First-principles data

crystal	symmetry	experiment	functional	remark	formation energy [eV per atom]
orthorhombic ordered In<sub>0.875</sub>Al<sub>0.125</sub>As	Pmm2, orthorhombic	-	MS2	doubtful: it includes the strain energy of another functional's geometry	-0.26
tetragonal ordered Ti<sub>0.5</sub>Zr<sub>0.5</sub>SiO<sub>4</sub>	I-4m2, tetragonal	-	r2SCAN	doubtful: it includes the strain energy of another functional's geometry	-3.26
trigonal GeBiSb<sub>3</sub>Se<sub>7</sub>	P3m1, trigonal	-	r2SCAN	doubtful: it includes the strain energy of another functional's geometry	-0.26
Ta2MoHg	Fm-3m	-	PBE	-	0.33
orthorhombic ZrSiO<sub>4</sub>	Pmc2<sub>1</sub>, orthorhombic	ZrSiO4 (zircon, I41/amd): formation enthalpy -2033.4 kJ/mol	MACE-MPA-0 (machine-learned potential)	-	-3.13
cubic ordered Rb<sub>0.5</sub>Li<sub>0.5</sub>Ti<sub>2</sub>O<sub>4</sub>	F-43m, cubic	-	MACE-MPA-0 (machine-learned potential)	-	-2.74
tetragonal Al<sub>2</sub>PtRh	P4/mmm, tetragonal	-	PBE	doubtful: it includes the strain energy of another functional's geometry	-0.96
hexagonal Y<sub>2</sub>Ca<sub>2</sub>CP<sub>2</sub>	P-6m2, hexagonal	-	r2SCAN	doubtful: it includes the strain energy of another functional's geometry	-0.80
rhombohedral ordered NaTa<sub>0.5</sub>Nb<sub>0.5</sub>O<sub>3</sub>	R-3, rhombohedral	-	LDA	doubtful: it includes the strain energy of another functional's geometry	-2.93
hexagonal CrTa<sub>2</sub>N<sub>3</sub>	P-6, hexagonal	-	PBE	-	-0.78
Zr2CoSn4	Cmcm	-	PBE	-	-0.36
rhombohedral ordered AlP<sub>0.4</sub>As<sub>0.6</sub>	R3m, rhombohedral	-	PBEsol	doubtful: it includes the strain energy of another functional's geometry	-0.48
spinel Cr<sub>2</sub>MnO<sub>4</sub>	-	-	rSCAN	doubtful: it includes the strain energy of another functional's geometry	-2.37
Ti3Nb5C4	P3m1	-	PBE	-	-0.52
trigonal GaBNSb	P3m1, trigonal	-	r2SCAN+rVV10	-	0.04
rhombohedral CoFeCr<sub>2</sub>O<sub>6</sub>	R3, rhombohedral	-	r2SCAN	doubtful: it includes the strain energy of another functional's geometry	-1.88
MgHgNF	P3m1	-	PBEsol	-	-0.79
ZrGeTe4	Cmc21	-	rev-vdW-DF2	doubtful: it includes the strain energy of another functional's geometry	-0.51
zinc-blende NbN	F-43m, cubic	NbN (phase not stated): formation enthalpy -237.7 kJ/mol (298 K)	LDA	-	-1.08
tetragonal perovskite HfSrO<sub>3</sub>	-	HfSrO3 (monoclinic): formation enthalpy -1827 kJ/mol	LDA	doubtful: it includes the strain energy of another functional's geometry	-3.71
tetragonal PbTiBa<sub>2</sub>O<sub>6</sub>	P4/mmm, tetragonal	-	PBEsol	-	-2.45
cubic SnTlF<sub>3</sub>	Pm-3m, cubic	-	PBEsol	-	-1.94
monoclinic ordered Sn<sub>0.25</sub>Si<sub>0.75</sub>O<sub>2</sub>	C2, monoclinic	-	MACE-MPA-0+D3(BJ) (machine-learned potential)	-	-2.62
Zr3InN4	Pm-3m	-	PBE	-	-1.09